DFT results

We ran PBEsol on the (110) surface of Au3Pt (P4/mmm) (6.1 Å slab) and found that its N(E) within ~0.2 eV of EF is 0.469 states/eV per atom.
When Ag4Au5Zn (P4/mmm) is calculated with HSE06, the N(E) within ~0.2 eV of EF is 0.257 states/eV per atom.
We ran HSEsol on the (110) surface of BiGaGe2 (I-42d) (10.6 Å slab) and found that its N(E) within ~0.2 eV of EF is 0.098 states/eV per atom.
When the (10-10) surface of Au7In6Sb2 (P-3m1) (7.9 Å slab) is calculated with HISS, the N(E) within ~0.2 eV of EF is 0.251 states/eV per atom.
When the (001) surface of Co2Fe3Ni7 (C2) (18.1 Å slab) is calculated with BEEF-vdW, the N(E) within ~0.2 eV of EF is 0.828 states/eV per atom and the largest single-site spin moment (m_max) is 2.858 Bohr magnetons.
When the (101) surface of La2PdRh2 (P4/mbm) (12.0 Å slab) is calculated with r2SCAN, the N(E) within ~0.2 eV of EF is 0.372 states/eV per atom.
We ran PBEsol on the (110) surface of V2Sn (I4/mmm) (6.9 Å film) and found that its N(E) within ~0.2 eV of EF is 1.415 states/eV per atom.
We ran PBEsol on a thin (100)-oriented layer of AgCa2In (parent-cubic {110} orientation, thickness of about 10 Å, with replacement of the outermost calcium by barium) and found that its N(E) within ~0.2 eV of EF is 0.710 states/eV per atom.
When the (10-10) surface of Cu2Ti (P63/mmc) (8.3 Å slab) is calculated with PBEsol, the N(E) within ~0.2 eV of EF is 1.039 states/eV per atom, the spin polarization P close to the Fermi level is 10.76 % and the largest single-site spin moment (m_max) is 0.858 Bohr magnetons.
When the (110) surface of VPd2Zn (P4/mmm) (5.8 Å film) is calculated with r2SCAN+D3(BJ), the N(E) within ~0.2 eV of EF is 0.838 states/eV per atom.
We ran HSE06 on the (100) surface of Sr2CoOsO6 (I4/m) (8.2 Å film) and found that its N(E) within ~0.2 eV of EF is 0.166 states/eV per atom, its spin polarization P close to the Fermi level is 100 % and its largest single-site spin moment (m_max) is 2.900 Bohr magnetons.
When the (001) surface of Pd2AsSe (P21/c) (5.7 Å film) is calculated with AM05 (remark: doubtful: the average over energy may be far from the value at the Fermi level itself, and can even change the other way), the N(E) within ~0.2 eV of EF is 0.580 states/eV per atom.
We ran rev-vdW-DF2 on a free-standing 2D crystal of Se4SnZr (C2/m) (1-layer-thick film) and found that its N(E) within ~0.2 eV of EF is 0.217 states/eV per atom.
We ran r2SCAN on the (110) surface of VMnCoSi (F-43m) (4.0 Å film) (remark: doubtful) and found that its N(E) within ~0.2 eV of EF is 0.717 states/eV per atom, its spin polarization P close to the Fermi level is -17.13 % and its largest single-site spin moment (m_max) is 2.632 Bohr magnetons.
We ran r2SCAN on the (110) surface of Mg5ZnGa4 (P4/mmm) (9.3 Å film) and found that its N(E) within ~0.2 eV of EF is 0.364 states/eV per atom.
When the (010) surface of Cu5Sc6Zn (Cmmm) (13.7 Å slab) is calculated with r2SCAN, the N(E) within ~0.2 eV of EF is 0.786 states/eV per atom.